At the r²SCAN level, CuTi2O5 (space group C2/c) shows an E_f of -2.63 eV atom⁻¹.
At the r²SCAN level, Zn4Ta2O9 (space group P-3c1) (at 300 K) shows a size of cubic forces relative to harmonic forces in per cent for classical thermal motion of 16, a percentage of the inverse lifetime of heat-carrying phonons due to four-phonon collisions of 17 and a coherences' conductivity κ_C as a percentage of total lattice thermal conductivity of 23.